DFT results

Crystal  Space group  Method  E_f [eV atom⁻¹]
HgMg16Sr7O24  #42  PBE0  -2.61